First-principles data

Ca2AgCu2 [C2/c], (010) surface, 11.1 Å film / r²SCAN / mean distance to the closest neighbouring atom: 2.667 Å / film thickness measured between the outermost atomic centers: 9.624 Å / shortest interatomic contact: 2.392 Å
Ca3Pd, (010) slab, thickness ≈ 10 Å, La substituted for the outermost Ca / GGA-PBEsol / mean distance to the closest neighbouring atom: 2.899 Å / thickness t measured between outermost atomic centres: 8.159 Å / distance from a substituted site to the nearest host atom in the film: 2.805 Å
TiMnSb [P4/nmm], (100) surface plane, 10.2-Å-thick slab / GGA-PBEsol (remark: doubtful) / mean distance to the closest neighbouring atom: 2.450 Å / film thickness measured between the outermost atomic centers: 8.449 Å / shortest interatomic contact: 2.338 Å
MgAu2Sn [Fm-3m], (110) surface, 9.5 Å film / r²SCAN / mean distance to the closest neighbouring atom: 2.873 Å / film thickness measured between the outermost atomic centers: 7.261 Å / shortest interatomic contact: 2.837 Å
Pt4AgZn5 [P4/mmm], (101) surface, 8.4 Å film / r²SCAN / mean distance to the closest neighbouring atom: 2.586 Å / film thickness measured between the outermost atomic centers: 7.615 Å / shortest interatomic contact: 2.532 Å
TiPd7 [I4/mmm], (100) surface plane, 5.8-Å-thick slab / r²SCAN / mean distance to the closest neighbouring atom: 2.673 Å / film thickness measured between the outermost atomic centers: 4.002 Å / shortest interatomic contact: 2.592 Å
AuCoS2 [P2/c], (010) surface plane, 13.2-Å-thick slab / r²SCAN / mean distance to the closest neighbouring atom: 2.231 Å / film thickness measured between the outermost atomic centers: 11.70 Å / shortest interatomic contact: 2.119 Å
Cu2ZrSSeTe [C2/m], (001) surface plane, 14.0-Å-thick slab / HSE / mean distance to the closest neighbouring atom: 2.443 Å / film thickness measured between the outermost atomic centers: 12.88 Å / shortest interatomic contact: 2.361 Å
MnBiSe2Br, (001) film, about 13 Å thick, with In for the outermost Bi / GGA-PBEsol / mean distance to the closest neighbouring atom: 2.617 Å / thickness t measured between outermost atomic centres: 10.86 Å / distance from a substituted site to the nearest host atom in the film: 2.685 Å
HfZrCuSi4 [Cmcm], (001) surface, 3.7 Å film / r²SCAN / mean distance to the closest neighbouring atom: 2.423 Å / film thickness measured between the outermost atomic centers: 2.671 Å / shortest interatomic contact: 2.245 Å
MoFe2B4 [Immm], (001) surface plane, 18.8-Å-thick slab / GGA-PBEsol / mean distance to the closest neighbouring atom: 1.937 Å / film thickness measured between the outermost atomic centers: 17.09 Å / shortest interatomic contact: 1.778 Å
MgZn3Te4, (11-20) slab, thickness ≈ 11 Å, S substituted for the outermost Te / GGA-PBEsol / mean distance to the closest neighbouring atom: 2.551 Å / thickness t measured between outermost atomic centres: 8.899 Å / distance from a substituted site to the nearest host atom in the film: 2.253 Å
Ag4Zn5 [I4/mmm], (100) surface plane, 8.2-Å-thick slab / r²SCAN / mean distance to the closest neighbouring atom: 2.671 Å / film thickness measured between the outermost atomic centers: 6.934 Å / shortest interatomic contact: 2.634 Å
ScPdGa [Pnma], (001) surface plane, 7.5-Å-thick slab / r²SCAN / mean distance to the closest neighbouring atom: 2.572 Å / film thickness measured between the outermost atomic centers: 6.334 Å / shortest interatomic contact: 2.432 Å
NbMo8 [I4/mmm], (110) surface plane, 6.7-Å-thick slab / r²SCAN / mean distance to the closest neighbouring atom: 2.685 Å / film thickness measured between the outermost atomic centers: 4.380 Å / shortest interatomic contact: 2.677 Å
BiSb2GaTe6 [Cm], sheet, 1 layer / HSE06+D3 / mean distance to the closest neighbouring atom: 2.817 Å / thickness t measured between outermost atomic centres: 7.902 Å / unit-cell parameter a: 4.267 Å / unit-cell parameter b: 7.189 Å